When an O atom (bonded to 1 Ga and 2 Zn; 3.57 Å from the defect) at an O vacancy (charge 0; the missing O was bonded to 2 In and 1 Zn; nearest metals Zn at 1.7 Å, In at 1.9 Å, In at 2.4 Å, Zn at 2.9 Å and Zn at 3.1 Å) in amorphous InGaZnO4 (cooled at 270 K/ps) is calculated with HSE06 on r2SCAN geometries (remark: such values missed their lab check; a learned potential made the glass), the quadrupole coupling C_Q of ¹⁷O is 5.36 MHz.